First-principles data

[harmonic transition-state theory on r2SCAN+rVV10//rev-vdW-DF2] reaction Rh(CH3C(O)CHC(CH2)O)(acac)2* → Rh(acac)2* + CH3C(O)CHC(CH2)O* on Rh(111), acac: acetylacetonate (remark: the same calculation in rev-vdW-DF2 missed its lab check on barriers; the slab's lower magnetic state isn't used): log10 of the forward rate constant in s⁻¹ (200 °C) = 3.1, log10 of the forward rate constant in s⁻¹ (300 °C) = 5.1, log10 of the forward rate constant in s⁻¹ (400 °C) = 6.5, log10 of the backward rate constant in s⁻¹ (300 °C, per site at unit coverages) = 0.7
[scalar-relativistic r2SCAN] isolated neutral S–As atom pair, lowest-energy state found, zero impact parameter, as a function of c.m. collision energy (remark: not checked against measurements): distance of closest approach (at 1000 eV) = 0.508 Å, distance of closest approach (at 3000 eV) = 0.3354 Å
[B3LYP-D4/C-PCM] first transition state in the aqueous oxidation of the Si-Si bond of SiH(OH)-SiH2 in the ring SiH(OH)(SiH2)4 (a cluster model of amorphous silicon) by H2O2, 3 further explicit waters, etchant at 1 mol/L, multistep oxidation; at this point: Si-O forms and 3 H transfers: Si-Si distance (bond to the leaving group) = 2.351 Å, magnitude of the imaginary frequency = 562 cm-1, Si-O distance (forming bond) = 1.878 Å, angle between the forming bond and the bond to the leaving group = 97 degrees
[PBEsol (partly with r2SCAN force constants) + T-matrix and Boltzmann transport] α-Al2O3 in R-3c, N on O's site, charge +5, N relaxed off the site, like an interstitial beside a vacancy, no free-carrier scattering, 1e20 defects/cm³, averaged over directions (remark: the same calculation in r2SCAN missed its lab check on dopants that give free carriers; the defect's scattering is probably a little low): lattice thermal conductivity at 300 K (free paths limited by boundaries to 20 nm) = 8.73 W/(m K), lattice thermal conductivity at 300 K (free paths limited by boundaries to 100 nm) = 13.0 W/(m K), lattice thermal conductivity at 300 K (free paths limited by boundaries to 1000 nm) = 19.1 W/(m K)